formula, space group, case, functional, remark, result
As5Ga6P, "R3, No. 146", -, GGA-PBEsol, -, orientationally averaged effective hole mass (harmonic average) 0.114 m_e; optical transition energy (median) 3.714 eV
Mg3Hg2Se5 (magnesium mercury selenide), "I-4m2, No. 119", -, mTASK, -, orientationally averaged effective hole mass (harmonic average) 0.585 m_e
MgSn3O4 (magnesium tin oxide), "P4mm, No. 99", at 2 GPa, r2SCAN+D3(BJ), -, orientationally averaged effective hole mass (harmonic average) 1.026 m_e
F4Nb3O8V, "Pmm2, No. 25", -, r²SCAN, -, orientationally averaged effective hole mass (harmonic average) 1.609 m_e
As2Br3Fe2N3, "P1, No. 1", -, MS0, doubtful, orientationally averaged effective hole mass (harmonic average) 0.916 m_e
Cs4CdSc2Cl12 (cesium cadmium scandium chloride), "R-3m, No. 166", -, r²SCAN, doubtful, orientationally averaged effective hole mass (harmonic average) 1.868 m_e
intermetallic Rb3KZn2Pb2, "Pm, No. 6", -, GLLB-SC, -, orientationally averaged effective hole mass (harmonic average) 1.299 m_e
CdHLiSe, "R-3m, No. 166", -, PBEsol+D3(BJ), -, orientationally averaged effective hole mass (harmonic average) 0.453 m_e
CN2OSe2, "P212121, No. 19", at 2 GPa, rev-vdW-DF2, -, orientationally averaged effective hole mass (harmonic average) 2.209 m_e
titanite-type CaGe2O5, "C2/c, No. 15", -, LDA, -, orientationally averaged effective hole mass (harmonic average) 2.621 m_e
Ca2Ge4Se3S3, P2/m, -, r²SCAN, -, orientationally averaged effective hole mass (harmonic average) 0.202 m_e
Rb3TcO4, I-42m, -1% uniaxial strain along [100], r²SCAN, doubtful, orientationally averaged effective hole mass (harmonic average) 5.878 m_e
C10H4N4S4, "P21/c, No. 14", -, HSE06+D3, doubtful, orientationally averaged effective hole mass (harmonic average) 1.279 m_e
BaSrCl4 (barium strontium chloride), "P4/mmm, No. 123", +2.4% biaxial strain in the (110) plane, r²SCAN, -, orientationally averaged effective hole mass (harmonic average) 1.144 m_e; E(ε) − E(0) 7.114 meV/atom; mean in-plane stress σ∥ (positive = tensile) 1.615 GPa
Li5PSe, "P4/mmm, No. 123", -, vdW-DF3-opt2, doubtful, orientationally averaged effective hole mass (harmonic average) 0.463 m_e
SiTe, "Cmc21, No. 36", -, LDA, doubtful: the gap is so narrow that the bands may be inverted, orientationally averaged effective hole mass (harmonic average) 0.439 m_e